monoclinic BiPdBaSb (P21/m) was studied in DFT-PBEsol, where its cell parameter a equals 4.914 angstrom, its cell parameter along the b axis equals 4.940 angstrom and its c equals 9.755 angstrom.

Ni4ZnAl3 (P4/mmm) was studied in DFT-r2SCAN, where its cell parameter a equals 2.866 angstrom and its c equals 11.38 angstrom.

Within rVV10, monoclinic Sb2Se3 (P21/c) is found to have a cell parameter a of 4.286 angstrom, a cell parameter along the b axis of 10.23 angstrom, a c of 14.04 angstrom, a volumetric mass density of 5.425 g/cc, a mean distance to the closest neighbouring atom of 2.671 angstrom and a β (conventional cell) of 107.2 °. When Sb2Se3 (orthorhombic, Pnma) is measured, the density is 5.81 g/cm³ (298 K).

Within DFT-HSE06, S substituting for O (next to 1 Hf and 2 V) in V4HfTiO10 (Amm2) (1 in 30) is found to have a cell parameter a of 10.13 angstrom, a cell parameter along the b axis of 3.741 angstrom, a c of 10.11 angstrom, a ⟨d_NN⟩ (dopant site, 3-fold coordination) of 2.346 angstrom and a per-atom volume change ΔV/V_0 of 1.574 %.

Within r²SCAN+D3(BJ), monoclinic Hf4SSe3Te4 (Pm) is found to have a cell parameter a of 6.654 angstrom, a cell parameter along the b axis of 3.855 angstrom and a c of 13.12 angstrom.

Bi at the Se position (Bi_{Se}) in a sheet of ordered SnS1.5Se0.5 (1 of 6 replaced) was studied in DFT-r2SCAN, where its cell parameter a equals 7.412 angstrom, its cell parameter along the b axis equals 12.92 angstrom, its thickness between the outermost atoms equals 3.791 angstrom, its ⟨d_NN⟩ (dopant site, 3-fold coordination) equals 3.003 angstrom and its relative change in area per atom equals 0.395 %.

Within DFT-r2SCAN, Nb substituting for V in ZrV2B2 (I4/mmm) (1 in 10) is found to have a cell parameter a of 3.440 angstrom, a c of 10.03 angstrom, a ⟨d_NN⟩ (dopant site, 8-fold coordination) of 2.453 angstrom and a per-atom volume change ΔV/V_0 of 1.957 %.

Within DFT-PBEsol, Lu at the Ca position (Lu_{Ca}) (site 2 of 3) in rhombohedral Gd4Ca3O9 (R3) (1 of 6 replaced) is found to have a cell parameter a of 5.808 angstrom, a c of 25.33 angstrom, a ⟨d_NN⟩ (dopant site, 3-fold coordination) of 2.184 angstrom and a per-atom volume change ΔV/V_0 of 0.487 %.

Within DFT-r2SCAN, Ag at the Ru position (Ag_{Ru}) in orthorhombic In2RuMg (Cmcm) (1 of 6 replaced) is found to have a cell parameter a of 3.379 angstrom, a cell parameter along the b axis of 10.63 angstrom, a c of 8.834 angstrom, a ⟨d_NN⟩ (dopant site, 11-fold coordination) of 2.999 angstrom and a per-atom volume change ΔV/V_0 of 1.195 %.

AuCu3-type Tl3Yb was studied in DFT-r2SCAN, where its cell parameter a equals 4.761 angstrom, its volumetric mass density equals 12.10 g/cc, its mean distance to the closest neighbouring atom equals 3.367 angstrom and its shortest nearest-neighbor distance equals 3.367 angstrom.

Zr substituting for Hf in HfI4 (P2/c) (12.5% Zr) was studied in HSE06+D3, where its cell parameter a equals 7.404 angstrom, its cell parameter along the b axis equals 8.645 angstrom, its c equals 7.103 angstrom, its ⟨d_NN⟩ (dopant site, 6-fold coordination) equals 2.870 angstrom and its per-atom volume change ΔV/V_0 equals -0.485 %.

Within DFT-r2SCAN, Au at the Ir position (Au_{Ir}) (site 1 of 2) in tetragonal Al2NiCoIr2Hf2 (P-4m2) (1 of 8 replaced) (remark: doubtful) is found to have a cell parameter a of 4.386 angstrom, a c of 6.242 angstrom, a ⟨d_NN⟩ (dopant site, 8-fold coordination) of 2.737 angstrom and a per-atom volume change ΔV/V_0 of 1.069 %.